compound  space group  functional  result
C17H14N2O2  No. 2  r²SCAN+rVV10  volume per atom 9.2 Å³ per atom
Mg2Al2Po5  No. 164  r²SCAN+rVV10  energy above the ground-state hull 42 meV per atom; E_coh per atom 3.04 eV atom⁻¹; mass density 6.49 g/cm3; formation enthalpy with spin-orbit coupling -0.340 eV atom⁻¹
La6BiSb3As2  No. 12  r²SCAN+rVV10  heat of formation -1.56 eV atom⁻¹
Ti6NbSn  No. 38  r2SCAN meta-GGA  G 43.0 GPa; Young's modulus 115 GPa; Poisson's ratio 0.33; mass density 5.81 g/cm3; hydrostatic bulk modulus 113 GPa; universal anisotropy factor AU 1.8
C7H8N2O2  No. 2  r²SCAN+rVV10 shifted to the HSE06 gap  calculated onset energy in excess of the band gap Eg 0.37 eV; absorption threshold for vertical transitions at α = 10 μm⁻¹ 3.70 eV; α_direct at λ = 589 nm 0.00 per μm; ideal solar cell efficiency for a 0.5 μm thick absorber with direct absorption only 0.5 %
LaMgGa3  No. 119  r2SCAN meta-GGA  density of electronic states at εF 0.46 per eV per atom
Ni6PdPt3  No. 11  r2SCAN meta-GGA  volume per atom 12.7 Å³ per atom
CoPd6Zn  No. 123  r2SCAN meta-GGA  real part of the dielectric constant at a wavelength of 633 nm -13; Im(ε) at 633 nm 21
BiCmI6  No. 5  r²SCAN+rVV10  volume per atom 43.7 Å³ per atom
C4H7O2N  No. 4  r²SCAN+rVV10  Vzz at the N nucleus -3.18 ×10²¹ V/m²; quadrupole asymmetry parameter for nitrogen 0.51; absolute value of the nuclear quadrupole coupling constant of nitrogen 1.57 MHz; highest ν_NQR(N) 1.38 MHz
Cu3B6O12·H2O  Fdd2  r²SCAN+U  μ_0M_s 0.12 T
BaIrAgIn2  No. 123  r2SCAN meta-GGA  heat of formation -0.30 eV atom⁻¹